Calculated properties

| compound | symmetry | functional | result |
|---|---|---|---|
| ordered W0.5Mo0.5 | Fd-3m | r2SCAN meta-GGA | interband imaginary permittivity ε″ at 3 eV 24; interband imaginary permittivity ε″ at 5 eV 27 |
| ScPt9Ga2 | P4/mmm | r2SCAN meta-GGA | interband imaginary permittivity ε″ at 3 eV 17; interband imaginary permittivity ε″ at 5 eV 8.8 |
| Au3CaSb2 | Immm | r2SCAN meta-GGA | interband imaginary permittivity ε″ at 0.5 eV 41; interband imaginary permittivity ε″ at 0.75 eV 33; interband imaginary permittivity ε″ at 1 eV 33; interband imaginary permittivity ε″ at 1.25 eV 37; interband imaginary permittivity ε″ at 1.5 eV 40; interband imaginary permittivity ε″ at 2 eV 27 |
| Pt4Si3SnSr2 | P-4m2 | r2SCAN meta-GGA | interband imaginary permittivity ε″ at 0.5 eV 51; interband imaginary permittivity ε″ at 0.75 eV 43; interband imaginary permittivity ε″ at 1 eV 47; interband imaginary permittivity ε″ at 1.25 eV 27; interband imaginary permittivity ε″ at 1.5 eV 23; interband imaginary permittivity ε″ at 2 eV 14 |
| CInSc2 | P63/mmc | r2SCAN meta-GGA | interband imaginary permittivity ε″ at 3 eV 9.3; interband imaginary permittivity ε″ at 5 eV 8.1 |
| AgHf2 | I4/mmm | r2SCAN meta-GGA | interband imaginary permittivity ε″ at 0.5 eV 22; interband imaginary permittivity ε″ at 0.75 eV 34; interband imaginary permittivity ε″ at 1 eV 37; interband imaginary permittivity ε″ at 1.25 eV 25; interband imaginary permittivity ε″ at 1.5 eV 27; interband imaginary permittivity ε″ at 2 eV 18 |
| BePt4Si3Th2 | P-4m2 | r2SCAN meta-GGA | interband imaginary permittivity ε″ at 0.5 eV 62; interband imaginary permittivity ε″ at 0.75 eV 32; interband imaginary permittivity ε″ at 1 eV 24; interband imaginary permittivity ε″ at 1.25 eV 21; interband imaginary permittivity ε″ at 1.5 eV 19; interband imaginary permittivity ε″ at 2 eV 13 |
| Y4SbTe2S | P2/m | r2SCAN+rVV10 | interband imaginary permittivity ε″ at 3 eV 6.0; interband imaginary permittivity ε″ at 5 eV 8.4 |
| Zr5NiSb3 | P63/mcm | r2SCAN meta-GGA | interband imaginary permittivity ε″ at 0.5 eV 55; interband imaginary permittivity ε″ at 0.75 eV 41; interband imaginary permittivity ε″ at 1 eV 31; interband imaginary permittivity ε″ at 1.25 eV 25; interband imaginary permittivity ε″ at 1.5 eV 20; interband imaginary permittivity ε″ at 2 eV 19 |
| H4PtTl | C2/c | r2SCAN meta-GGA | interband imaginary permittivity ε″ at 0.5 eV 27; interband imaginary permittivity ε″ at 0.75 eV 4.6; interband imaginary permittivity ε″ at 1 eV 1.7; interband imaginary permittivity ε″ at 1.25 eV 1.1; interband imaginary permittivity ε″ at 1.5 eV 1.7; interband imaginary permittivity ε″ at 2 eV 2.4 |
| Al2FeTi2 | I41/amd | r2SCAN meta-GGA | interband imaginary permittivity ε″ at 3 eV 18; interband imaginary permittivity ε″ at 5 eV 6.2 |
| Ge4IrLa2Zn3 | P-4m2 | r2SCAN meta-GGA | interband imaginary permittivity ε″ at 0.5 eV 76; interband imaginary permittivity ε″ at 0.75 eV 52; interband imaginary permittivity ε″ at 1 eV 34; interband imaginary permittivity ε″ at 1.25 eV 30; interband imaginary permittivity ε″ at 1.5 eV 28; interband imaginary permittivity ε″ at 2 eV 23 |